First-principles data

Pd4LiGeSi(1 1 2) surface [P4/mmm, No. 123] / r2SCAN (remark: on (112), C next to Pd, O to Pd and Si) / energy of CO2's fragments side by side in r2SCAN -0.08 eV